Computed values

| formula | space group | case | method | calculated energy band gap [eV] | experimental value |
|---|---|---|---|---|---|
| orthorhombic BaCl2 | Pnma, No. 62 | (001) face, 18.7 Å film | HSE06@PBE | 6.4 | - |
| Al5P3As2 | Imm2 | (100) surface, 4.0 Å film | HSE06@PBE | 2.9 | - |
| HfSnSi2O8 | I-4, No. 82 | - | DFT (PBE) | 3.1 | - |
| 2H-SnS2 | P-3m1, No. 164 | 2D sheet, 1 layer | DFT (r2SCAN) | 1.8 | SnS2 (P-3m1): band gap = 2.27 eV (monolayer) |